Simulation summary

the reaction Ti(N(CH3)2)2Cl2* → Ti(N(CH3)2)Cl2* + N(CH3)2* on Si-terminated C54-TiSi2(111) precovered with 17.6 Si per nm², 1.36 nm² cell by rev-vdW-DF2 (remark: this method missed its lab check on clean surfaces' barriers; the layer has a lower arrangement that the search missed; the saddle has no imaginary mode on a rigid slab; counts from the reactant's rearranged layer; the search may have missed a lower arrangement of the layer; DFT didn't follow the whole path) -> ETS relative to the gas-phase reactant -0.74 eV
the gas-phase dissociative electron attachment e⁻ + GeCl2(thf) → GeCl(thf)⁻ (as loosely held pieces) + Cl, thf: tetrahydrofuran by B2GP-PLYP-D3(BJ)//ωB97X-D3(BJ) (remark: not checked against measurements) -> thermodynamic threshold energy at 0 K 3.33 eV
amorphous Al2O3 surface bearing 7.2 OH groups per nm², hexafluoroacetylacetone (enol) adsorbed, simulation cell cross-section 1.11 nm² by r²SCAN+rVV10 (remark: not checked against measurements; one patch of a glass that a learned potential made; the slab has a lower form) -> energy change on adsorption of the intact molecule (negative if bound) -1.39 eV
rutile TiO2 with 2 Ti replaced by In and 2 interstitial lithium in a supercell of 8 formula units, configuration: lowest energy found, geometry: stress-free, space group: C2, axes: ideal rutile with a ≤ b, single domain, 0 K, fixed strain by LDA (remark: the same calculation in r2SCAN+rVV10 missed its lab check; the cell is polar, so this may be a frozen ferroelectric's response; undoped rutile TiO2 comes out much too soft) -> smallest eigenvalue of the static dielectric tensor 19.7, intermediate principal value of the static permittivity tensor 59.5, largest eigenvalue of the static dielectric tensor 72.2
the transition state of the gas-phase silylation Cu(acac)2 + SiH4 → Cu(SiH3)(acac) + Hacac, doublet path; Hacac: acetylacetone (enol), acac: acetylacetonate by ωB97X-D3(BJ) -> length of the forming H–O bond 1.29 angstrom, Mayer bond order (MBO) of the H–O bond being formed 0.34
gaseous BiH, name: bismuth monohydride by ωB97X-D3(BJ) -> Hirshfeld atomic charge of Bi 0.08 e, Hirshfeld atomic charge of H -0.08 e, Bi Hirshfeld spin population 1.97, H Hirshfeld spin population 0.03
clean (0001) surface of ruthenium, (cyclopentadienyl)tris(dimethylamido)hafnium adsorbed on a full inhibitor layer of aniline (bound by aniline → C6H6N* + ½ H2; 1.9 per nm²), surface cell area 1.57 nm², p = 10 Pa by transition-state theory on optB88-vdW//r²SCAN+rVV10 (remark: not checked against measurements; with estimated vibrations) -> log10 θeq of the intact molecule at 250 °C, neglecting reactions -4.2
TiN(111), with a full layer of O in the places of the next N, and H on one O in three, reaction O-H* + MoO2Cl2 → O-MoO2Cl* + HCl at a full inhibitor layer of trimethoxy(propyl)silane (bound by Si(nPr)(OMe)3 + H* → SiC5H13O2* + CH4O; 1.8 per nm²), less one molecule per cell,, 1.62 nm² cell, gas at 10 Pa by transition-state theory on rev-vdW-DF2//r²SCAN+rVV10 (remark: not checked against measurements; from a constrained structure, not a true saddle; the products lie above the transition state; with estimated vibrations) -> log10 of net reaction events per site per second at 250 °C, disregarding competing reactions 4.0, log10 of net reaction events per site per second at 400 °C, disregarding competing reactions 3.3, log10 of net reaction events per site per second at 550 °C, disregarding competing reactions 2.7
adsorbed CH2C(O)CHNC on Cu(111) by rev-vdW-DF2 (remark: this method missed its lab check) -> ΔEf [CH4(g)/NH3(g)/H2O(g)/H2(g) reference] 7.19 eV
single gas-phase pair of neutral Br and La atoms, energies in the center-of-mass system, classical scattering by the repulsive branch of the lowest state identified by scalar-relativistic Hartree-Fock (remark: not checked against measurements) -> σm at 100 eV 5.76 Å², σm at 300 eV 3.48 Å², σm at 1000 eV 1.84 Å², σm at 3000 eV 0.967 Å²
a-Ga-Zn-O (Ga:Zn = 5:1) containing an F_i defect, fluoride site at q = -1, F–Ga bond lengths 1.96 and 2.06 Å, Fermi level at the CBM, referenced to ½F2 by HSE06 (remark: a learned potential made the glass; not checked against measurements; one site in one model) -> formation energy in charge state -1 -3.86 eV
beta-Si3N4 in P63/m, pair made of a missing nitrogen atom and carbon on the silicon site, charge -2, C1 symmetry, atom: the defect's C, with 2 N and 1 Si as neighbours by HSE06 at r²SCAN's lattice (remark: further local modes may be missing) -> highest local vibrational mode (LVM) frequency with only this atom allowed to move 891 cm⁻¹